Calculated properties

gas-phase ion-pair formation e⁻ + n-C4F9 → n-C3F7⁺ + CF2⁻ + e⁻, parent molecule: nonafluorobutyl radical / B2GP-PLYP-D3(BJ)//ωB97X-D3(BJ) (remark: not checked against measurements) / reaction threshold energy from thermochemistry at 0 K: 11.16 eV
the gas-phase dissociative electron attachment e⁻ + EtNH2 → CH3CHNH2⁻ + H, parent molecule: ethylamine / PBE0-D3(BJ)//ωB97X-D3(BJ) (remark: not checked against measurements) / reaction threshold energy from thermochemistry at 0 K: 4.30 eV
gas-phase dissociative electron attachment e⁻ + GeCl2(NMe2)2 → GeCl2(NMe2) + NMe2⁻ / ωB97M-V//ωB97X-D3(BJ) (remark: not checked against measurements) / reaction threshold energy from thermochemistry at 0 K: 2.53 eV
gas-phase dissociative electron attachment e⁻ + AcOtBu → (CH3)3COC(O)CH2 + H⁻, parent molecule: tert-butyl acetate / B2GP-PLYP-D3(BJ)//ωB97X-D3(BJ) (remark: not checked against measurements) / reaction threshold energy from thermochemistry at 0 K: 3.60 eV
the gas-phase dissociative ionization e⁻ + HCO → CH⁺ + O + 2 e⁻ / r2SCAN-D4//ωB97X-D3(BJ) (remark: not checked against measurements) / reaction threshold energy from thermochemistry at 0 K: 19.47 eV
electron-induced cleavage of a free S(OH)₂ molecule into neutral S(OH), the OH⁺ fragment ion and 2 outgoing electrons / r2SCAN-D4//ωB97X-D3(BJ) (remark: not checked against measurements) / reaction threshold energy from thermochemistry at 0 K: 16.03 eV
electron-impact dissociative attachment of ScOBr gas forming ScBr and O⁻ / PBE0-D3(BJ)//ωB97X-D3(BJ) (remark: not checked against measurements; a ground state's spin is unsure) / reaction threshold energy from thermochemistry at 0 K: 5.55 eV
gas-phase DEA reaction CrOBr₃ + e⁻ → CrOBr₂⁻ + Br / r2SCAN-D4//ωB97X-D3(BJ) (remark: not checked against measurements) / reaction threshold energy from thermochemistry at 0 K: -0.48 eV
ion-pair production in the gas phase (e + NiHBr → NiH⁺ + Br⁻ + e) / r2SCAN-D4//ωB97X-D3(BJ) (remark: not checked against measurements) / reaction threshold energy from thermochemistry at 0 K: 8.39 eV
gas-phase negative-ion formation process IrCl + e⁻ → Cl⁻ + Ir / r2SCAN-D4//ωB97X-D3(BJ) (remark: not checked against measurements) / reaction threshold energy from thermochemistry at 0 K: 0.14 eV
electron-impact dissociative attachment of CFCl₂Br gas forming CFClBr and Cl⁻ / PBE0-D3(BJ)//ωB97X-D3(BJ) (remark: not checked against measurements) / reaction threshold energy from thermochemistry at 0 K: -0.43 eV
gas-phase dissociative electron attachment e⁻ + ScH(OMe)2 → Sc(OMe)2 + H⁻ / r2SCAN-D4//ωB97X-D3(BJ) (remark: not checked against measurements) / reaction threshold energy from thermochemistry at 0 K: 2.28 eV